Crystal & Space group & Case & Functional & Remark & Result \\
\hline
Cs4HfSnCl12 & R-3m & +1.5% biaxial strain in the (10-10) plane & PET-OMat-S (machine-learned potential) & - & strain-induced change in total energy 0.743 meV/atom; mean in-plane stress σ$_{∥}$ (positive = tensile) 0.218 GPa \\
Sc$_{4}$Te$_{2}$Se & R$\bar{3}$m & under biaxial strain of -3% in the (0001) plane & PET-OMAD-S (machine-learned potential) & - & strain-induced change in total energy 13.42 meV/atom; mean in-plane stress σ$_{∥}$ (positive = tensile) -3.103 GPa \\
In$_{2}$Al$_{4}$AsPSb$_{4}$ & P3m1 & +3.38% shear, axes [1$\bar{1}$00] and [11$\bar{2}$0] & RPBE & doubtful: it includes the strain energy of another functional's geometry & strain-induced change in total energy 2.639 meV/atom \\
Co$_{3}$NiSi$_{4}$ & R3 & (0001) biaxial strain, ε$_{∥}$ = -3%, ε$_{⊥}$ = 0 & PET-OMAD-S (machine-learned potential) & - & strain-induced change in total energy 34.18 meV/atom; mean in-plane stress σ$_{∥}$ (positive = tensile) -18.45 GPa \\
In$_{3}$SbP$_{2}$ & I$\bar{4}$m2 & (110) biaxial strain, ε$_{∥}$ = -1.5%, ε$_{⊥}$ = 0 & PET-OMat-S (machine-learned potential) & - & strain-induced change in total energy 4.670 meV/atom; mean in-plane stress σ$_{∥}$ (positive = tensile) -1.746 GPa \\
Sn$_{2}$GeSiO$_{8}$ & I$\bar{4}$ & under biaxial strain of +1.5% in the (100) plane & DFT (PBEsol) & - & strain-induced change in total energy 3.079 meV/atom; mean in-plane stress σ$_{∥}$ (positive = tensile) 3.388 GPa \\
2H-SiC & P63mc & -2.25% uniaxial strain along [11-20] & PET-OMat-S (machine-learned potential) & - & strain-induced change in total energy 8.116 meV/atom; uniaxial stress (+ tensile, − compressive) -11.07 GPa \\
Sn$_{2}$SeTe & P4/mmm & under biaxial strain of +0.75% in the (100) plane & MACE-MPA-0 (machine-learned potential) & - & strain-induced change in total energy 0.747 meV/atom; mean in-plane stress σ$_{∥}$ (positive = tensile) 0.525 GPa \\
MgZn$_{4}$O$_{5}$ & Cm & under biaxial strain of -1% in the (100) plane & rigid-ion Morse (force field) & - & strain-induced change in total energy 1.271 meV/atom; mean in-plane stress σ$_{∥}$ (positive = tensile) -1.723 GPa \\
ZrTaN$_{2}$ & P$\bar{6}$m2 & -2.25% strain applied along the [11$\bar{2}$0] axis & PET-MAD-S 1.6 (machine-learned potential) & - & strain-induced change in total energy 8.293 meV/atom; uniaxial stress (+ tensile, − compressive) -10.74 GPa \\
Hf$_{4}$ZrN$_{5}$ & R$\bar{3}$m & under biaxial strain of +1% in the (010) plane & PET-OMAD-S (machine-learned potential) & - & strain-induced change in total energy 3.465 meV/atom; mean in-plane stress σ$_{∥}$ (positive = tensile) 4.800 GPa \\
zirconium titanate & Pc & under biaxial strain of -1.2% in the (010) plane & CHGNet 0.3.0 (machine-learned potential) & - & strain-induced change in total energy 2.260 meV/atom; mean in-plane stress σ$_{∥}$ (positive = tensile) -2.667 GPa \\
Ga$_{3}$P$_{2}$As & Imm2 & +2.4% strain applied along the [001] axis & GFN1-xTB (tight binding) & - & strain-induced change in total energy 2.828 meV/atom; uniaxial stress (+ tensile, − compressive) 1.681 GPa \\
alpha-beryllium oxide & - & +0.8% strain applied along the [0001] axis & PBEsol+D3(BJ) & - & strain-induced change in total energy 0.721 meV/atom; uniaxial stress (+ tensile, − compressive) 3.796 GPa \\
CuBiSCl2 & Cmcm & -2% uniaxial strain along [010] & DFT (PBE) & - & strain-induced change in total energy 0.869 meV/atom; uniaxial stress (+ tensile, − compressive) -0.516 GPa \\
Sn9Si7 & Cmm2 & +0.8% biaxial strain in the (001) plane & DFT (PBEsol) & - & strain-induced change in total energy 0.922 meV/atom; mean in-plane stress σ$_{∥}$ (positive = tensile) 0.744 GPa \\